Computed values

We ran r²SCAN on TiMoRh<sub>6</sub> (space group P4/mmm) and found that its ε″ (interband, 3 eV) is 28 and its ε″ (interband, 5 eV) is 6.6. When Ba4CaTa3O12 (space group Im-3m) is calculated with r²SCAN, the ε″ (interband, 3 eV) is 0.02 and the ε″ (interband, 5 eV) is 4.1. When MgTa<sub>4</sub>Se<sub>8</sub> (space group P6<sub>3</sub>/mmc) is calculated with r²SCAN, the ε″ (interband, 3 eV) is 7.1 and the ε″ (interband, 5 eV) is 11. When Zr<sub>2</sub>CSb (space group R-3m) is calculated with r²SCAN, the ε″ (interband, 0.5 eV) is 48, the ε″ (interband, 0.75 eV) is 41, the ε″ (interband, 1 eV) is 35, the ε″ (interband, 1.25 eV) is 19, the ε″ (interband, 1.5 eV) is 14 and the ε″ (interband, 2 eV) is 17. When TiCuSn<sub>2</sub> (space group P4/nmm) is calculated with r²SCAN, the ε″ (interband, 0.5 eV) is 45, the ε″ (interband, 0.75 eV) is 30, the ε″ (interband, 1 eV) is 23, the ε″ (interband, 1.25 eV) is 31, the ε″ (interband, 1.5 eV) is 31 and the ε″ (interband, 2 eV) is 28. We ran r²SCAN on Y6GaSi2 (space group Immm) and found that its ε″ (interband, 3 eV) is 12 and its ε″ (interband, 5 eV) is 6.9. When PtCu2 (space group C2/m) is calculated with r²SCAN, the ε″ (interband, 0.5 eV) is 55, the ε″ (interband, 0.75 eV) is 33, the ε″ (interband, 1 eV) is 28, the ε″ (interband, 1.25 eV) is 26, the ε″ (interband, 1.5 eV) is 25 and the ε″ (interband, 2 eV) is 21. When HfPdZn<sub>11</sub> (space group C2/m) is calculated with r²SCAN, the ε″ (interband, 0.5 eV) is 80, the ε″ (interband, 0.75 eV) is 68, the ε″ (interband, 1 eV) is 45, the ε″ (interband, 1.25 eV) is 31, the ε″ (interband, 1.5 eV) is 24 and the ε″ (interband, 2 eV) is 21. When TmZnAl (space group P6<sub>3</sub>/mmc) is calculated with r²SCAN, the ε″ (interband, 3 eV) is 12 and the ε″ (interband, 5 eV) is 8.0. We ran r²SCAN on Ca<sub>6</sub>CuIn<sub>5</sub> (space group Cmmm) and found that its ε″ (interband, 0.5 eV) is 41, its ε″ (interband, 0.75 eV) is 19, its ε″ (interband, 1 eV) is 13, its ε″ (interband, 1.25 eV) is 13, its ε″ (interband, 1.5 eV) is 13 and its ε″ (interband, 2 eV) is 11. When HfTiP<sub>2</sub> (space group P6<sub>3</sub>mc) is calculated with r²SCAN, the ε″ (interband, 3 eV) is 11 and the ε″ (interband, 5 eV) is 9.6. We ran r²SCAN on Mg2Pd2Al (space group C2/c) and found that its ε″ (interband, 3 eV) is 8.3 and its ε″ (interband, 5 eV) is 4.3.